1. loss of a C atom from CHC* to the Ni/Si-terminated NiSi(111) surface, leaving CH* + C*: r²SCAN+rVV10//rev-vdW-DF2 (remark: the same calculation in rev-vdW-DF2 missed its lab check; the saddle has no imaginary mode on a rigid slab; the surface itself rearranges; the barrier may be too low, as DFT didn't follow the whole path) activation barrier from the adsorbed reactant 1.56 eV
2. single K atom on freestanding pristine monolayer 1H-WS$_{2}$: HSE06+rVV10 on r²SCAN+rVV10 geometries (remark: not checked against measurements) barrier to pass through the sheet from where it lands 11.51 eV
3. aqueous cleavage of the Si-Si bond of Si(BH3⁻)(SiH3)(OH)-SiH3 (a cluster model of silicon with boron) by HF, microsolvated by 3 additional H2O, c(etchant) = 1 mol/L, direct path without an adduct: PBE0-D3(BJ)/SMD//B3LYP-D4 (remark: this method missed its lab check) Gibbs energy of the reactant complex relative to the separated reactants (25 °C) 13.4 kJ/mol, Gibbs energy of the first transition state relative to the separated reactants (Si-F forms, Si-Si breaks and 2 H transfers, 25 °C) 103.1 kJ/mol, Gibbs energy of the intermediate relative to the separated reactants (with the bond broken and a new group on the center, 25 °C) 67.3 kJ/mol, Gibbs energy of the product complex relative to the separated reactants (25 °C) -71.2 kJ/mol
4. bare Ru(0001), reaction Hf(NEtMe)4 → Hf(NEtMe)3* + NEtMe* (Hf(NEtMe)4 = tetrakis(ethylmethylamido)hafnium) at a full inhibitor layer of acetylacetone (enol) (bound by Hacac → C5H7O2* + ½ H2; 2.5 per nm²), 1.57 nm² cell, gas at 10 Pa: transition-state theory on r²SCAN+rVV10 (remark: not checked against measurements; the inhibitors move aside, over an unknown barrier; with estimated vibrations) log10 of the prefactor of the reaction from the adsorbed state in s⁻¹ (250 °C) 9.7, log10 of the rate constant of the reaction from the adsorbed state in s⁻¹ (250 °C) -5.9
5. amorphous InZnO_x (In/Zn = 1/1), O atom (bonded to 2 In and 1 Zn; 2.96 Å from the defect) at interstitial H (charge -1; as H on metal; nearest metals In at 1.8 Å, Zn at 2.3 Å, Zn at 2.6 Å, Zn at 2.7 Å and In at 3.2 Å): r2SCAN (remark: such values missed their lab check; a learned potential made the glass; usually not the lowest form at this charge) quadrupole coupling C_Q of ¹⁷O 2.61 MHz, field-gradient asymmetry η 0.37
6. ferroelectric orthorhombic hafnium(IV) oxide, Ar interstitial defect: HSE06 (remark: the carriers may be the host's own; a lower state may be missing; the host's gap may be too narrow; this method missed its lab check) transition level above valence band (0/-2) 5.07 eV, transition level below conduction band (0/-2) 1.00 eV
7. bare wurtzite ZnO(10-10), O atom (in ClMoO2; bonded to Mo, and to Zn of the surface) of the adsorbed product of the step MoO2Cl2 → MoO2Cl* + Cl*, coverage 0.75 per nm²: PBEsol ΔSCF on r²SCAN+rVV10 geometries (remark: its lab check passed, but had no case like this; the product may have lower forms; less sure, as electrons probably drifted into a level that the hole pulls down) core-level O 1s binding energy (from the vacuum level of the adsorbate-free surface, calibrated to one measured line) 536.16 eV, core-level O 1s binding-energy shift (relative to the substrate's own line) 0.55 eV
8. gas-phase dissociative electron attachment e⁻ + GaBr3(NHMe2) → GaBr3⁻ + HNMe2: PBE0-D3(BJ)//ωB97X-D3(BJ) (remark: not checked against measurements) thermochemical threshold energy at 0 K -0.53 eV
9. gas-phase reaction Ta(iPr)Cl4 → TaHCl4 + propene: transition-state theory on ωB97M(2)//PBE0-D3(BJ) (remark: not checked against measurements; the saddle lies below the separated products) log10 of the high-pressure rate constant in s⁻¹ (200 °C) 1.6, log10 of the high-pressure rate constant in s⁻¹ (300 °C) 3.6, log10 of the high-pressure rate constant in s⁻¹ (400 °C) 4.9
10. the reaction NH* + O* → OH* + N* on Ni-terminated δ-Ni2Si(100) (axes b < a < c): RPBE//rev-vdW-DF2 (remark: not checked against measurements) reaction energy (each species adsorbed separately) 0.54 eV
11. one H substituting for O in amorphous In-Ga-Zn oxide (In:Ga:Zn = 1:4:1), mean across sites: HSE06 (remark: a learned potential made the glass; not checked against measurements) lowest single-hop barrier (charge +1, from H on metal to a hydroxyl) 1.33 eV, lowest single-hop barrier (charge +1, H moves among the metals) 2.00 eV
12. adsorbate layer of N(CH$_{3}$)$_{3}$ on Ni$_{2}$Al$_{3}$(10$\bar{1}$1) with Al termination, in-plane cell area 1.21 nm²: r²SCAN+rVV10//rev-vdW-DF2 (remark: not checked against measurements) mean adsorption energy per adsorbate (negative if bound) (0.8 per nm²) -1.20 eV, mean adsorption energy per adsorbate (negative if bound) (1.7 per nm²) -1.12 eV, mean adsorption energy per adsorbate (negative if bound) (2.5 per nm²) -1.06 eV
13. amorphous InGaO_x (In/Ga = 3/1), In atom (bonded to 6 O; 3.83 Å from the defect) at an O vacancy (charge 0; the missing O was bonded to 4 In; nearest metals In at 1.8 Å, In at 2.2 Å, In at 2.3 Å, In at 2.4 Å and Ga at 3.6 Å): HSE06 on r²SCAN geometries (remark: such values missed their lab check, which had only other elements; a learned potential made the glass) quadrupole coupling C_Q of ¹¹⁵In -117 MHz
14. polar orthorhombic (Pca21) ZrO$_{2}$ with Sc on 6.25% of the cation sites and compensating vacancies on 1.56% of the O sites, coherent with the (111) plane of the polar phase at -3% biaxial strain, in its own most stable orientation, one SQS supercell (Zr$_{30}$Sc$_{2}$O$_{63}$): r2SCAN (remark: not checked against measurements) energy relative to the polar Pca21 film -1.7 meV per formula unit
15. Br⁻ + PBr$_{2}$⁺ ion-pair channel of gas-phase PBr$_{3}$ under electron impact: B2GP-PLYP-D3(BJ)//ωB97X-D3(BJ) (remark: not checked against measurements) thermochemical threshold energy at 0 K 7.69 eV
16. 4H-SiC (P63mc) with P on 2.08% of the C sites (1.0×10²¹ cm⁻³), periodic array of neutral dopants, site beside 4 Si (hexagonal), at the undoped r2SCAN lattice, site symmetry 3m, no spin-orbit coupling: HSE06 on r²SCAN geometries (remark: not checked against measurements; another form is close in energy, and other methods may prefer it) Fermi level above the conduction band edge (undoped host with as many electrons in jellium) 0.334 eV
17. cyclo[CCCH$_{2}$CHCHCCHCH]* → cyclo[CCCHCHCCHCHCH]* + H* on Rh(111): harmonic transition-state theory on RPBE//rev-vdW-DF2 log10 of the forward rate constant in s⁻¹ (200 °C) 6.2, log10 of the forward rate constant in s⁻¹ (300 °C) 7.5, log10 of the forward rate constant in s⁻¹ (400 °C) 8.3, log10 of the backward rate constant in s⁻¹ (300 °C, per site at unit coverages) 3.9
18. underdense amorphous InGaZnO$_{4}$ of density 4.75 g/cm³, In atom (bonded to 5 O at 1.97 to 2.47 Å), pristine structure from quench run 1: HSE06 on r²SCAN geometries (remark: such values missed their lab check, which had only other elements; a learned potential made the glass) quadrupole coupling C_Q of ¹¹⁵In -404 MHz
19. BMe3 adsorbed on bare CoSi2(111), ending in a Si-Co-Si trilayer, undissociated, 0.91 molecules/nm²: r²SCAN+rVV10 net Bader charge on the adsorbate -0.05 e, work function change on adsorption -0.14 eV
20. Mg$_{5}$Tl$_{2}$ in Ibam, no. 72, r2SCAN-relaxed structure, c < a < b: LAK + Boltzmann transport with a constant mean free path (remark: the same calculation in r2SCAN missed its lab check) ordinary weak-field Hall coefficient at 295 K (negative if electron-like) (field along a) -1.78 ×10⁻¹⁰ m³/C, ordinary weak-field Hall coefficient at 295 K (negative if electron-like) (field along b) -0.626 ×10⁻¹⁰ m³/C, ordinary weak-field Hall coefficient at 295 K (negative if electron-like) (field along c) 1.90 ×10⁻¹⁰ m³/C, ordinary weak-field Hall coefficient at 295 K (negative if electron-like) (averaged over directions) -0.169 ×10⁻¹⁰ m³/C
21. bare W(110), C atom (bonded to O and 2 C, and to W of the surface; one of 2 alike) of intact adsorbed hexafluoroacetylacetone (enol), coverage 0.88 per nm²: r²SCAN on r²SCAN+rVV10 geometries Bader charge of C (ground state) 0.32 e, Bader charge of C (with the core hole, counting its charge) -0.60 e, adsorbate's gain of Bader electrons with the core hole (which overstates the charge transfer) 0.80, range of the initial-state C 1s shifts over the like atoms (highest less lowest) 0.16 eV
22. amorphous Si3N4 with 4.3 NH2 and 4.3 NH per nm², H2 adsorbed on a full inhibitor layer of methanesulfonic acid (bound by MeSO3H + NH2* → CH3SO3* + NH3; 3.4 per nm²), 1.16 nm² cell, gas at 10 Pa: transition-state theory on ωB97M-V//r²SCAN+rVV10 (remark: r2SCAN+rVV10 missed its lab check on layers' densities and losses; one patch of a glass that a learned potential made; the slab has a lower form) log10 of the equilibrium fractional coverage by the intact molecule, ignoring reactions (250 °C) -7.6
23. hydroxylated bixbyite Y$_{2}$O$_{3}$(111) (3.1 bridging OH nm⁻²) after exchange of 1.0 OH nm⁻² for Cl, surface area of 1.94 nm² per cell: r²SCAN+rVV10 number of broken back bonds in the cell 0.0
24. a-Al$_{2}$O$_{3}$ with 7.2 F/nm², reaction Al(HCOO)* + 2 F* → Al vacancy + AlF2(HCOO)(g) at a top Al atom (originally bonded to 2 O and 2 F), surface area of 1.11 nm² per cell: RPBE//r²SCAN+rVV10 (remark: not checked against measurements; one patch of a glass that a learned potential made; the surface is metastable, as it has a lower form) desorption energy of the etch product 1.67 eV
25. monoclinic gallium sesquioxide, Ni interstitial defect, under the most favourable growth conditions for the dopant, Δμ_Ni = 0 eV relative to the elemental phase: r²SCAN with HSE06 band edges (remark: a lower state may be missing; not checked against measurements) formation energy with Fermi level at valence band top (charge +2) -2.65 eV, formation energy with Fermi level at valence band top (charge +1) -0.17 eV, formation energy with Fermi level at valence band top (charge 0) 3.35 eV, formation energy with Fermi level in mid gap 1.54 eV
26. the gas-phase ligand exchange SiCl(CH3)3 + AlCl3 → SiCl2(CH3)2 + Al(CH3)Cl2: r²SCAN-D4//ωB97X-D3(BJ) (remark: not checked against measurements) activation enthalpy at 298 K (from separated reactants, singlet path) 123.1 kJ/mol
27. amorphous In-Ga-Zn oxide (In:Ga:Zn = 1:1:4), O vacancy (charge +1; the missing O was bonded to 4 Zn; nearest metals Zn at 1.8 Å, Zn at 1.9 Å, Zn at 2.0 Å, Zn at 3.0 Å and Zn at 3.3 Å): r2SCAN (remark: not checked against measurements; a learned potential made the glass; it may ionize in a larger cell; this form is never the stable one in HSE06) standard deviation of the whole ESR pattern from In, Ga and H hyperfine splittings 32.9 mT, standard deviation of the whole ESR pattern from In, Ga and H hyperfine splittings (without the nucleus that adds most) 27.7 mT, participation ratio of the spin (as a share of a cell of about 160 atoms) 0.095
28. iPrOH adsorbed on Ge(100)-(2×1), with one H on each dimer atom, undissociated, 0.78 molecules/nm²: ωB97M-V//r²SCAN+rVV10 (remark: not checked against measurements) adsorption energy (negative if bound) -0.44 eV
29. TiO$_{2}$(001) (anatase, hydroxylated, terminal OH at 4.7 nm⁻²), Hf atom (in C11H24HfN3; bonded to 3 N and 5 C, and to O of the surface) of reacted HfCp(NMe2)3 (turned into C11H24HfN3 (with H from the slab, on O)), surface concentration Γ = 0.78 nm⁻²: r²SCAN ΔSCF on r²SCAN+rVV10 geometries (remark: its lab check passed, but had no case like this; the real surface's full reconstruction is left out; its calibration, in a metal, may not carry over; other products may be lower; less sure for a transition metal in a compound) core-level Hf 4f7/2 binding energy (from the vacuum level of the adsorbate-free surface, calibrated to one measured line) 20.88 eV
30. gas-phase dissociative ionization e⁻ + IrCp(chd) → IrCp⁺ + chd + 2 e⁻, chd: 1,3-cyclohexadiene: B2GP-PLYP-D3(BJ)//ωB97X-D3(BJ) (remark: not checked against measurements) thermochemical threshold energy at 0 K 11.55 eV
31. P21/c monoclinic phase of Hf$_{0.5}$Zr$_{0.5}$O$_{2}$ with Ga dopants at 6.25% of cation sites and charge-neutralizing O vacancies at 1.56% of sites, coherent with the (111) plane of the polar phase at +3% biaxial strain, in its own most stable orientation, one SQS supercell (Hf$_{15}$Zr$_{15}$Ga$_{2}$O$_{63}$): r²SCAN+rVV10 effective coordination number of Ga 5.1, mean bond length of Ga 1.993 Å, effective coordination number of Hf 6.6, mean bond length of Hf 2.125 Å, effective coordination number of Zr 6.5, mean bond length of Zr 2.135 Å
32. supported Co_2 cluster on a graphene sheet, unreacted on the surface: PBEsol (remark: the same calculation in r2SCAN+rVV10 missed its lab check) energy of the heaped or upright form less the flat-lying form -0.57 eV